Simulation summary

Q: What does r²SCAN give for a Se dopant on a Te site in HgMgTe<sub>2</sub> (C2/c, No. 15) (substitution level 1/16)?
A: The a-axis lattice constant is 7.516 Å, the cell length b is 4.997 Å, the unit-cell edge length c is 14.10 Å, the ⟨d⟩ from the doped site to its 3 NNs is 2.582 Å and the per-atom volume change ΔV/V<sub>0</sub> is -1.247 %.

Q: What does r²SCAN give for a Si dopant on a Ge site in Fe<sub>3</sub>Ge (Fm-3m, No. 225) (substitution level 1/8)?
A: The a-axis lattice constant is 5.732 Å, the ⟨d⟩ from the doped site to its 8 NNs is 2.447 Å and the per-atom volume change ΔV/V<sub>0</sub> is -1.043 %.

Q: What does HSE give for In<sub>2</sub>MgGeO<sub>6</sub> (R3, No. 146)?
A: The a-axis lattice constant is 5.238 Å and the unit-cell edge length c is 13.86 Å.

Task: estimate the r²SCAN result for a Pd dopant on a Ni site (site 1 of 3) in Ni<sub>5</sub>Mg<sub>3</sub>O<sub>8</sub> (R-3m, No. 166) (substitution level 1/10) (remark: not the ground state).
Answer: a-axis lattice constant 5.965 Å, unit-cell edge length c 14.51 Å, ⟨d⟩ from the doped site to its 6 NNs 2.208 Å and per-atom volume change ΔV/V<sub>0</sub> 1.539 %

Task: estimate the r²SCAN result for a Hf dopant on a Sc site (site 1 of 2) in GaInScN<sub>3</sub> (Cm, No. 8) (substitution level 1/6).
Answer: a-axis lattice constant 12.32 Å, cell length b 3.424 Å, unit-cell edge length c 8.099 Å, ⟨d⟩ from the doped site to its 4 NNs 2.058 Å and per-atom volume change ΔV/V<sub>0</sub> 0.974 %

Q: What does r²SCAN give for Al<sub>3</sub>InP<sub>3</sub>As (P1, No. 1)?
A: The a-axis lattice constant is 3.978 Å, the cell length b is 6.895 Å and the unit-cell edge length c is 6.899 Å.

Q: What does r²SCAN give for a Sn dopant on an Y site (site 1 of 2) in C-type yttrium sesquioxide (substitution level 1/16)?
A: The a-axis lattice constant is 10.61 Å, the ⟨d⟩ from the doped site to its 6 NNs is 2.269 Å and the per-atom volume change ΔV/V<sub>0</sub> is -0.139 %.

Q: What does r²SCAN give for a Cd dopant on a Cu site (site 1 of 2) in copper selenophosphate (Pmn2<sub>1</sub>, No. 31) (substitution level 1/12)?
A: The a-axis lattice constant is 7.829 Å, the cell length b is 6.697 Å, the unit-cell edge length c is 6.415 Å, the ⟨d⟩ from the doped site to its 4 NNs is 2.656 Å and the per-atom volume change ΔV/V<sub>0</sub> is 3.056 %.

Q: What does r²SCAN give for Ga substituting for Al (next to 12 Ti) in Ti8Al3 (C2/m) (1 in 9)?
A: The a-axis lattice constant is 9.377 Å, the cell length b is 3.908 Å, the unit-cell edge length c is 10.22 Å, the ⟨d⟩ from the doped site to its 12 NNs is 2.859 Å and the per-atom volume change ΔV/V<sub>0</sub> is -0.288 %.

Q: What does rVV10 give for VNbO4 (P-6m2)?
A: The a-axis lattice constant is 2.897 Å and the unit-cell edge length c is 9.639 Å.

Q: What does r²SCAN give for a P dopant on an O site in GaLaOS<sub>2</sub> (Pbcm, No. 57) (substitution level 1/8)?
A: The a-axis lattice constant is 5.757 Å, the cell length b is 11.57 Å, the unit-cell edge length c is 5.780 Å, the ⟨d⟩ from the doped site to its 2 NNs is 2.255 Å and the per-atom volume change ΔV/V<sub>0</sub> is 3.606 %.

Q: What does r²SCAN give for a Bi dopant on a W site in scheelite-type barium tungsten oxide (I4<sub>1</sub>/a, No. 88) (substitution level 1/4)?
A: The a-axis lattice constant is 5.712 Å, the unit-cell edge length c is 12.54 Å, the ⟨d⟩ from the doped site to its 4 NNs is 2.002 Å and the per-atom volume change ΔV/V<sub>0</sub> is 1.219 %.

Task: estimate the r²SCAN result for Zn<sub>2</sub>AgPd<sub>8</sub> (C2/m, No. 12).
Answer: a-axis lattice constant 13.78 Å, cell length b 3.961 Å, unit-cell edge length c 6.299 Å, theoretical density 11.11 g cm⁻³, mean distance to the closest neighbouring atom 2.640 Å and angle between the a and c axes of the conventional cell 108.5 °

Q: What does HSE give for CdAg<sub>2</sub>SiSeTe<sub>3</sub> (Cm, No. 8)?
A: The a-axis lattice constant is 8.699 Å, the cell length b is 8.819 Å, the unit-cell edge length c is 7.605 Å, the theoretical density is 5.626 g cm⁻³, the mean distance to the closest neighbouring atom is 2.533 Å and the angle between the a and c axes of the conventional cell is 124.1 °.

Q: What does r²SCAN give for Ba<sub>2</sub>Se<sub>3</sub> (P-1, No. 2)?
A: The a-axis lattice constant is 5.161 Å, the cell length b is 5.205 Å, the unit-cell edge length c is 6.725 Å, the theoretical density is 4.952 g cm⁻³, the mean distance to the closest neighbouring atom is 2.934 Å and the shortest interatomic distance d<sub>min</sub> is 2.725 Å.

Q: What does r²SCAN give for an Ag dopant on a Mo site in D019 Ir<sub>3</sub>Mo (substitution level 1/6)?
A: The a-axis lattice constant is 5.511 Å, the unit-cell edge length c is 4.421 Å, the ⟨d⟩ from the doped site to its 12 NNs is 2.782 Å and the per-atom volume change ΔV/V<sub>0</sub> is 0.567 %.